Crystal, Symmetry, Method, Lowest photon energy with direct absorption coefficient α_dir ≥ 1 μm⁻¹ [eV], Calculated absorption edge offset above E_g [eV], Lowest photon energy with direct absorption coefficient α_dir ≥ 10 μm⁻¹ [eV], Optical absorption coefficient for vertical transitions at a wavelength of 589 nm [per μm], Maximum theoretical PV efficiency for a 0.5-micrometer-thick absorber (direct absorption only) [%]
C₂H₇NO₂S, P2₁/c, r2SCAN+rVV10 shifted to the HSE06 gap, 8.05, 0.73, 8.61, 0.00, 0.0
CuCsGeF₆, C2, r2SCAN shifted to the HSE06 gap, 4.19, 0.55, 7.63, 0.00, 0.1
NaSn₂Cl₅ (sodium tin chloride), Pnnm, r2SCAN+rVV10 shifted to the HSE06 gap, 3.93, 0.19, 4.18, 0.00, 0.2
Ba₂AlH₇ (barium aluminum hydride), C2/c, r2SCAN shifted to the HSE06 gap, 4.18, 0.18, 4.40, 0.00, 0.0
BiTeO4F, C2/m, r2SCAN shifted to the HSE06 gap, 3.64, 0.02, 3.96, 0.00, 0.7
SrAgSCl, R-3m, r2SCAN+rVV10 shifted to the HSE06 gap, 2.84, 0.02, 4.15, 0.00, 6.5
CeGaO₃ (cerium gallate), Pnma, r2SCAN+U shifted to the HSE06 gap, 3.48, 0.09, 6.26, 0.00, 1.2
C7H9FN2O2, P-1, r2SCAN+rVV10 shifted to the HSE06 gap, 4.42, 0.13, 4.45, 0.00, 0.0